Calculated properties

DFT-LDA run on molybdenum tetraboride (MoB4) in Immm, No. 71, (110) surface plane, 7.6 Å film finished: DOS near EF (about ±0.2 eV) = 0.270 states/eV per atom
PBE+D3(BJ) run on 1T-titanium ditelluride in P-3m1, No. 164, 2D slab, 5 layers finished: DOS near EF (about ±0.2 eV) = 0.484 states/eV per atom
WC run on Zr5CN4 in C2/m, No. 12 finished: DOS near EF (about ±0.2 eV) = 0.298 states/eV per atom
DFT (PBEsol) run on RuCoAl2 in P4/mmm, No. 123, (110) surface plane, 8.2 Å film finished: DOS near EF (about ±0.2 eV) = 0.935 states/eV per atom
DFT-LDA run on TaN in P-62m, (10-10) surface, 7.5 Å film finished: DOS near EF (about ±0.2 eV) = 0.366 states/eV per atom
r2SCAN meta-GGA run on L12 La3In finished: DOS near EF (about ±0.2 eV) = 1.382 states/eV per atom
DFT (PBEsol) run on orthorhombic platinum silicide in Pnma, No. 62, (001) surface plane, 6.0 Å film finished: DOS near EF (about ±0.2 eV) = 0.531 states/eV per atom
r2SCAN meta-GGA run on IrNiSi2 in Pmc2_1, No. 26, (010) surface plane, 12.0 Å film finished: DOS near EF (about ±0.2 eV) = 0.325 states/eV per atom
DFT (PBEsol) run on NbMoCr2N2 in P4mm, (110) surface, 6.4 Å film (remark: doubtful) finished: DOS near EF (about ±0.2 eV) = 0.803 states/eV per atom
DFT (PBEsol) run on PtNi4Al5 in P4/mmm, No. 123, (110) surface plane, 8.2 Å film finished: DOS near EF (about ±0.2 eV) = 0.478 states/eV per atom
DFT-LDA run on RhCo in Pmmn, (100) surface, 7.8 Å film finished: DOS near EF (about ±0.2 eV) = 1.814 states/eV per atom, electron spin polarization in an energy window around EF = -16.37 %, maximum site-projected spin moment = 1.676 μB
DFT (PBE) run on rhombohedral antimony, (11-20) surface plane, 10.8 Å film (remark: doubtful) finished: DOS near EF (about ±0.2 eV) = 0.152 states/eV per atom